PBEsol+DMFT gives a (100)-oriented surface of orthorhombic CuCN2 [Cmcm, no. 63] (5.9 Å thick film) a largest lasting moment of a d shell in the paramagnet of 0.033 μB and a largest instantaneous moment of a d shell of 0.508 μB.
PBEsol+DMFT gives substitutional C on the N site (next to 3 Nb and 3 V) in trigonal Hf2NbVN4 (hafnium niobium vanadium nitride) [P3m1, no. 156] (sublattice concentration 1/16) a largest lasting moment of a d shell in the paramagnet of 0.319 μB and a largest instantaneous moment of a d shell of 1.765 μB.
PBEsol+DMFT gives substitutional vanadium on the Mo site (next to 2 N) in tetragonal Ta3Mo3CN3 [P4mm, no. 99] (sublattice concentration 1/12) a largest lasting moment of a d shell in the paramagnet of 0.365 μB and a largest instantaneous moment of a d shell of 1.825 μB.
PBEsol+DMFT gives Zn substituting for Pt (site 5 of 5) in CrRhPt14 [P4/mmm] (1 in 28) a largest lasting moment of a d shell in the paramagnet of 3.158 μB and a largest instantaneous moment of a d shell of 3.490 μB.
PBEsol+DMFT gives triclinic ZnFePO5 [P-1, no. 2] a largest lasting moment of a d shell in the paramagnet of 4.707 μB and a largest instantaneous moment of a d shell of 4.734 μB.
PBEsol+DMFT gives a (110)-oriented surface of orthorhombic Mn-Co-Ga compound MnCo2Ga8 [Cmmm, no. 65] (12.8 Å thick film) a largest lasting moment of a d shell in the paramagnet of 1.410 μB, a largest instantaneous moment of a d shell of 2.315 μB and a mass enhancement of the quasiparticles of 1.928.
PBEsol+DMFT predicts that orthorhombic V2Cr2GaSe8 (vanadium chromium gallium selenide) [Imm2, no. 44] has a largest lasting moment of a d shell in the paramagnet of 3.146 μB and a largest instantaneous moment of a d shell of 3.391 μB.
PBEsol+DMFT predicts that a neutral As-site vacancy in tetragonal BaMn2As2O [P4/mmm, no. 123] (24-atom host supercell) has a largest lasting moment of a d shell in the paramagnet of 3.881 μB and a largest instantaneous moment of a d shell of 4.006 μB.
PBEsol+DMFT predicts that trigonal Co-Au-In compound CoAuIn [P3m1, no. 156] has a largest lasting moment of a d shell in the paramagnet of 0.794 μB, a largest instantaneous moment of a d shell of 1.538 μB and a mass enhancement of the quasiparticles of 2.372.
PBEsol+DMFT gives a (10-11) film of FeSn (about 8 Å thick, with In for the outermost Sn) a largest lasting moment of a d shell in the paramagnet of 2.129 μB and a largest instantaneous moment of a d shell of 2.476 μB.
PBEsol+DMFT gives the (110) surface of BaVS3 [C2221] (17.2 Å film) a largest lasting moment of a d shell in the paramagnet of 1.006 μB, a largest instantaneous moment of a d shell of 1.887 μB and a mass enhancement of the quasiparticles of 2.995.
PBEsol+DMFT predicts that monoclinic Fe-Pd-Ni compound Fe2Pd4Ni5 [C2/m, no. 12] has a largest lasting moment of a d shell in the paramagnet of 2.741 μB and a largest instantaneous moment of a d shell of 2.905 μB.
PBEsol+DMFT predicts that a thin film exposing the (101) face of Nb-Ir compound NbIr (~9 Å thick, outermost Nb replaced by Mn) has a largest lasting moment of a d shell in the paramagnet of 3.701 μB and a largest instantaneous moment of a d shell of 3.838 μB.
PBEsol+DMFT predicts that triclinic CoPd2Sb8 (cobalt palladium antimonide) [P-1, no. 2] has a largest lasting moment of a d shell in the paramagnet of 0.073 μB, a largest instantaneous moment of a d shell of 1.330 μB and a mass enhancement of the quasiparticles of 1.056.
PBEsol+DMFT predicts that substitutional Ti on the Cu site in triclinic CuWO4 (sublattice concentration 1/4) (remark: not the ground state) has a largest lasting moment of a d shell in the paramagnet of 0.929 μB and a largest instantaneous moment of a d shell of 0.994 μB.
PBEsol+DMFT predicts that orthorhombic MoGe5N8 [Pmma, no. 51] (two solute atoms near each other) has a largest lasting moment of a d shell in the paramagnet of 0.835 μB and a largest instantaneous moment of a d shell of 1.856 μB.